Calculated properties

Calculations on the gas-phase reaction SiH2(NHtBu)2 + HF → SiH2F(NHtBu) + tBuNH2 with r²SCAN-D4//PBE0-D3(BJ) (remark: not checked against measurements; the barrier from the reactants' complex may be much higher) yield an activation enthalpy at 298 K (one step, from separated reactants) of -8.2 kJ/mol.
With PBEsol + Landauer transport, we obtain for the (325̄3) twin interface in hcp Ru (remark: the same calculation in r2SCAN missed its lab check) a specific resistance of 0.670 fΩ m², a mean electron reflection probability of 51.5 % and a Landauer conductance per area of 0.7683 ×10¹⁵ S/m².
With PBEsol ΔSCF on r²SCAN+rVV10 geometries, we obtain for an N atom (bonded to N, and to Ni of the surface) of intact adsorbed N2 on bare NiSi (010) substrate (Pnma axes, b < a, c) (adsorbed at an areal density of 0.89/nm²) (remark: not checked against measurements; the thin slab distorts; the surface is metastable, as it has a lower form) a core-level N 1s binding-energy shift (relative to N bonded to N in gaseous N2, after adding the adsorbate-free surface's work function) of -4.51 eV.
Calculations on H interstitial defect in a low-density amorphous InGaZnO₄ network (4.75 g cm⁻³) (q = +1, hydroxyl site: O coordinated by Ga (1.87 Å), Ga (1.90 Å), next O 1.7 Å away from H) with r²SCAN (remark: a learned potential made the glass; this method's wavenumbers just missed their lab check) yield a harmonic O-H stretch wavenumber of 3018 cm-1, a O-H bond length of 1.000 Å and a Bader charge of H of 0.64 e.
With PBE0-D3(BJ), we obtain for the gas-phase reaction Al(CH3)Cl2 → AlCl + CH3Cl (remark: not checked against measurements) a reaction enthalpy at 298 K of 292.6 kJ/mol and a reaction entropy at 298 K and 1 bar of 131 J/(mol K).
Calculations on gaseous C6H5Br (name: bromobenzene) with r²SCAN-D4//ωB97X-D3(BJ) (remark: this method's mean absolute error is over its lab check's limit) yield a vertical ionization energy of 8.80 eV.
Calculations on the reaction C4H12NOSi* + H* → C4H13NOSi at a full inhibitor layer of bis(dimethylamino)dimethylsilane (bound by SiMe2(NMe2)2 + H* → SiC4H12N* + C2H7N; 2.0 per nm²) on amorphous TiO₂ film surface with an areal OH density of 4.1/nm² (slab cell with a surface area of 1.46 nm²) with optB88-vdW//r²SCAN+rVV10 (remark: r2SCAN+rVV10 missed its lab check on layers' densities and losses; one patch of a glass that a learned potential made) yield a reaction energy (to the adsorbed products) of 0.05 eV, a reaction energy (to the separated products) of 1.60 eV and a desorption energy of the gaseous product of 1.55 eV.
With PBEsol on r²SCAN+rVV10 geometries, we obtain for a free-standing (111) slab of polar orthorhombic (Pca21) HfO₂ with 5 cation layers (polar direction c, strained +1.5% along both in-plane directions, compensating ions added per 46 Å² cell: 1 OH⁻ on the positive side, 1 H⁺ on the negative side) (remark: not checked against measurements) a surface energy (mean of both faces, relative to the equally strained crystal and free H2O at 0 K) of 1.08 J/m2, an energy relative to the bulk monoclinic (P21/c) phase without strain and free H2O at 0 K of 388.5 meV per cation, an energy of the equally strained crystal that it was cut from relative to the bulk monoclinic (P21/c) phase without strain of 76.9 meV per cation and an energy change from the bare film (per pair of charges put on the faces, taking up H2O, negative if favorable) of -2.155 eV.
Calculations on the etch step (*Si)2(*SiH)GeF + HF(g) + H2O(g) → (*Si)2GeF2 + *SiH2 + H2O(g) (HF breaking the Ge-Si dimer bond, with H2O as the proton's relay; Ge in place of the reacting Si atom) on Si(100)-(2×1):H with one H on each dimer atom (A = 1.18 nm² per surface cell) with transition-state theory on RPBE//r²SCAN+rVV10 (remark: r2SCAN+rVV10 missed its lab check on barriers) yield a log10 of the rate constant of crossing the barrier in s⁻¹ (from the adsorbed state, 25 °C) of -17.8, a log10 of the rate constant of crossing the barrier in s⁻¹ (from the adsorbed state, 250 °C) of -5.2 and a log10 of the rate constant of crossing the barrier in s⁻¹ (from the adsorbed state, 600 °C) of 1.5.
With optB88-vdW//rev-vdW-DF2, we obtain for the reaction (Cp)* → CHCHCHCHCH* on Co/Si-terminated CoSi(100) (remark: not checked against measurements) a reaction energy (each species adsorbed separately) of 0.25 eV.
With B2GP-PLYP-D3(BJ)//ωB97X-D3(BJ), we obtain for free-electron attachment to vapor-phase COCl₂ releasing one chlorine atom and leaving ClCO⁻ as a loosely bound adduct of its fragments (remark: not checked against measurements) a thermochemical threshold energy at 0 K of -0.17 eV.
Calculations on a free-standing (101) slab of polar orthorhombic (Pca21) Hf₀.₅Zr₀.₅O₂ with 8 cation layers (polar axis c, Hf and Zr in alternate planes, at +3% biaxial strain, with 1 × (OH⁻ added on the positive face and H⁺ added on the negative face) per 39 Å² cell) with HSE06 on r²SCAN+rVV10 geometries (remark: not checked against measurements; sensitive to the arrangement of H) yield a vacuum level at the polarization's positive face minus that at its negative face of 1.88 eV and a change in ionisation energy from the bare film (from the bulk band edge, mean of both faces) of 0.28 eV.
Calculations on hydroxylated α-Al2O3(0001), with 15.3 bridging OH per nm², after adsorbing 4.4 HCl per nm² (1.37 nm² cell) with r²SCAN+rVV10 (remark: from a provisional projection) yield a mean ICOHP of the intact back bonds to Al before the modification (surface O bonded to 1 H of the added atoms) of -5.18 eV and a mean ICOHP of the intact back bonds to Al after the modification (surface O bonded to 1 H of the added atoms) of -3.94 eV.
With PBE0-D3(BJ) on r²SCAN+rVV10 geometries, we obtain for one H2O molecule in amorphous-phase Y₂O₃ (lowest-energy site in one cell, centered 2.41 Å from the nearest atom of the pristine glass, shortest contact H–O 1.55 Å) (remark: not checked against measurements; a learned potential made the glass; for the intact gas, which may also react with the glass) a solution energy (from the free gas, negative if bound) of -1.04 eV.
Calculations on F on P's site in zinc-blende GaP [F-43m] (neutral, F relaxed off the site, like an interstitial beside a vacancy, 1e20 defects/cm³) with HSE06 (partly with r²SCAN force constants) + T-matrix and Boltzmann transport (remark: the same calculation in r2SCAN missed its lab check) yield a mean phonon-defect scattering rate from the mass change alone (0.5 THz) of 0.00026 ns⁻¹, a mean phonon-defect scattering rate from the mass change alone (1 THz) of 0.0043 ns⁻¹, a mean phonon-defect scattering rate from the mass change alone (1.5 THz) of 0.024 ns⁻¹, a mean phonon-defect scattering rate from the mass change alone (2 THz) of 0.095 ns⁻¹ and a mean phonon-defect scattering rate from the mass change alone (3 THz) of 0.93 ns⁻¹.
With ωB97M-V//r²SCAN+rVV10, we obtain for the ligand transfer F* + BCl3 → Cl* + BFCl2, which hands Cl to a top Ga atom (originally bonded to 5 F) on five-coordinate site of GaF₃(011̄2) (A = 2.01 nm² per surface cell) (remark: r2SCAN+rVV10 missed its lab check on barriers; a lower path may exist; the ligand ends on another atom; the saddle may be that of another motion) an overall barrier (largest rise from any state to a later one, desorption included) of 0.26 eV.
With DD-PBE0 on HSE06 geometries, we obtain for a germanium-site vacancy in zinc blende Si₀.₅Ge₀.₅ [F4̄3m] (an ordered alloy, charge -1, spin 1/2, about Cs symmetry, nucleus: Si with 4 Ge at 2.40 to 2.43 Å, 7.52 Å from the atom with the most spin) (remark: a lower, rearranged state exists; the state is in doubt; the ground state is unsure; the isotropic part lacks core polarization) an isotropic ²⁹Si hyperfine coupling a of -20.4 MHz and an axial ²⁹Si hyperfine coupling b (A∥ = a + 2b) of -4.21 MHz.
Calculations on the polar Pca2₁ phase of Hf₀.₅Zr₀.₅O₂ with 18.8 cat.% Dy and compensating vacancies on 4.69% of O sites (zero external stress, random alloy modelled by one Hf₁₃Zr₁₃Dy₆O₆₁ SQS) with HSE06 (remark: not checked against measurements; the polar phase is strongly distorted; a more distorted form of the stress-free polar phase is lower) yield a lattice constant a of 5.253 Å, a lattice constant b of 5.136 Å and a lattice constant c of 5.148 Å.
Calculations on cobalt diffusing by the vacancy mechanism in AlNTi₂ [P6₃/mmc] (Al-site substitutional–vacancy pair, vacancy also on the Al site) with PBEsol on r²SCAN geometries yield a magnetic moment of Co (in the lowest state) of 0.72 μB.
Calculations on a Ga atom (bonded to 5 O; 3.31 Å from the defect) at interstitial H (charge -1; as H on metal; nearest metals In at 1.9 Å, In at 1.9 Å, Zn at 2.7 Å, In at 3.2 Å and In at 3.3 Å) in In-Ga-Zn oxide (amorphous, 3:2:1 metal atomic ratio) with r²SCAN (remark: such values missed their lab check; a learned potential made the glass; usually not the lowest form at this charge) yield a quadrupole coupling C_Q of ⁷¹Ga of 9.1 MHz and a field-gradient asymmetry η of 0.66.
With r²SCAN, we obtain for a palladium interstitial in TiN (titanium mononitride) [Fm3̄m] (remark: not checked against measurements) a solution energy (against bulk Pd) of 10.18 eV.
With HSE06 on r²SCAN geometries, we obtain for an In atom (bonded to 5 O and 1 H; to 6 O without the defect; 2.17 Å from the defect) at interstitial H (charge -1; as H on metal; nearest metals Zn at 1.6 Å, In at 2.2 Å, Ga at 2.2 Å, Ga at 3.3 Å and Zn at 3.6 Å) in In-Ga-Zn oxide (amorphous, 1:2:1 metal atomic ratio) (remark: such values missed their lab check, which had only other elements; a learned potential made the glass; usually not the lowest form at this charge; includes a lasting rearrangement of the glass) a quadrupole coupling C_Q of ¹¹⁵In of 304 MHz.
With r²SCAN + SOC + Boltzmann transport with a constant mean free path, we obtain for Al₃CaPd₂ [P6/mmm] (relaxed using the r2SCAN functional) (remark: the same calculation in r2SCAN missed its lab check; a component's sign depends on the scattering that is assumed) an ordinary weak-field Hall coefficient at 295 K (negative if electron-like) (field along a) of 2.30 ×10⁻¹⁰ m³/C, an ordinary weak-field Hall coefficient at 295 K (negative if electron-like) (field along c) of -7.90 ×10⁻¹⁰ m³/C and an ordinary weak-field Hall coefficient at 295 K (negative if electron-like) (averaged over directions) of -1.10 ×10⁻¹⁰ m³/C.
Calculations on the reaction SiBrCl* → SiBr* + Cl* on Si-terminated HfSi(210) (axes b < c < a) with harmonic transition-state theory on RPBE//rev-vdW-DF2 yield a log10 of the forward rate constant in s⁻¹ (200 °C) of 11.7, a log10 of the forward rate constant in s⁻¹ (300 °C) of 11.9, a log10 of the forward rate constant in s⁻¹ (400 °C) of 12.0 and a log10 of the backward rate constant in s⁻¹ (300 °C, per site at unit coverages) of 8.1.